crystal  space group  case  method  remark  surface energy [J/m²]
NaCdAs  Pnma, orthorhombic  (010) face, 8.9 Å thick film  PET-MAD-S 1.6 (machine-learned potential)  -  0.54
VPd  P4/mmm, tetragonal  (110) face, 9.4 Å thick film  LDA  doubtful: it includes the strain energy of another functional's geometry  2.68
TiPd2In  P63/mmc, hexagonal  (11-20) face, 8.7 Å thick film  PET-OMat-S (machine-learned potential)  -  1.32
Rb2KTcO4  I-4  (100) surface, 15.8 Å film  PBEsol  -  0.29